First-principles data

We ran DD-r2SCAN on interstitial N in beta-Si3N4 in P63/m (net spin 0 μB at charge -1 and 1 μB at charge -2, in a metastable form at charge -1) (remark: one charge is never the lowest (negative U); such values missed their lab check) and found that its Franck–Condon shift dFC in charge state -1, from the geometry of charge state -2 is 2.41 eV, its Huang–Rhys factor for lattice relaxation after the charge-state change -2 → -1, evaluated in charge state -1 is 48, its effective phonon energy ħΩ in charge state -1, along the -1/-2 configuration coordinate is 47 meV, its effective phonon energy ħΩ in charge state -2, along the -1/-2 configuration coordinate is 62 meV and its emission FWHM at 0 K for hole capture in charge state -2 is 0.65 eV. We ran HSE06 hybrid DFT on a chromium substitutional on gallium (Cr_Ga) in wurtzite gallium nitride (net spin moment: 3 μB for charge 0, 4 μB for charge -1) (remark: such values missed their lab check) and found that its Franck–Condon shift dFC in charge state 0, from the geometry of charge state -1 is 0.72 eV, its Huang–Rhys factor for lattice relaxation after the charge-state change -1 → 0, evaluated in charge state 0 is 12, its effective phonon energy ħΩ in charge state 0, along the 0/-1 configuration coordinate is 57 meV, its Franck–Condon shift dFC in charge state -1, from the geometry of charge state 0 is 0.69 eV, its Huang–Rhys factor for lattice relaxation after the charge-state change 0 → -1, evaluated in charge state -1 is 12 and its effective phonon energy ħΩ in charge state -1, along the 0/-1 configuration coordinate is 52 meV. We ran r2SCAN meta-GGA on the complex formed by an arsenic substitutional on silicon and a carbon vacancy (As_Si–V_C) in 4H-silicon carbide (at the h site of Si and the k site of C, spin moment 0 μB in charge state +3 and 1 μB in charge state +2) (remark: the pair isn't bound at some charges; such values missed their lab check) and found that its Franck–Condon shift dFC in charge state +3, from the geometry of charge state +2 is 0.46 eV, its Huang–Rhys factor for lattice relaxation after the charge-state change +2 → +3, evaluated in charge state +3 is 12, its effective phonon energy ħΩ in charge state +3, along the +3/+2 configuration coordinate is 32 meV, its Franck–Condon shift dFC in charge state +2, from the geometry of charge state +3 is 0.48 eV, its Huang–Rhys factor for lattice relaxation after the charge-state change +3 → +2, evaluated in charge state +2 is 12 and its effective phonon energy ħΩ in charge state +2, along the +3/+2 configuration coordinate is 33 meV. When an interstitial platinum atom (Ptᵢ) in low quartz (silica) (N↑ − N↓ equivalent to 1 μB at q = -1 and 0 μB at q = -2, higher-lying local minimum at q = -2) is calculated with DD-r2SCAN (remark: one charge is never the lowest (negative U); such values missed their lab check), the Franck–Condon shift dFC in charge state -1, from the geometry of charge state -2 is 1.49 eV, the Huang–Rhys factor for lattice relaxation after the charge-state change -2 → -1, evaluated in charge state -1 is 69, the effective phonon energy ħΩ in charge state -1, along the -1/-2 configuration coordinate is 17 meV, the Franck–Condon shift dFC in charge state -2, from the geometry of charge state -1 is 2.00 eV, the Huang–Rhys factor for lattice relaxation after the charge-state change -1 → -2, evaluated in charge state -2 is 74 and the effective phonon energy ħΩ in charge state -2, along the -1/-2 configuration coordinate is 23 meV.